DFT results

a-In-Ga-Zn-O (In:Ga:Zn = 1:1:2) containing an F_i defect (at a site where it rests at charge -1 as a fluoride ion, with F bonded to In at 2.15 Å, In at 2.19 Å, Zn at 2.20 Å, In at 2.28 Å, Fermi level at the conduction band minimum, against ½F2) was studied in DD-PBE0 (remark: a learned potential made the glass; not checked against measurements; one site in one model), where its formation energy in charge state -1 equals -3.02 eV.